Computed values

Within RPBE on r2SCAN geometries, Mn diffusing by the vacancy mechanism in ZrC (zirconium carbide) (space group Fm-3m) (Zr-site substitutional–vacancy pair, vacancy also on the Zr site) is found to have a magnetic moment of Mn at the transition state of 1.89 μ_B.
Within RPBE on r2SCAN geometries, Mn_{Nb} in NbSi2 (niobium disilicide) (space group P6222) is found to have a μ(Mn) of 1.72 μ_B.